AlC2CdZr4 (space group P-6m2, hexagonal) was studied in GGA-PBE, where its volume equals 17.9 Å³ per atom.
Within GGA-PBEsol, Ge2HfSi2Ti (space group F222, orthorhombic) is found to have a volume of 15.6 Å³ per atom.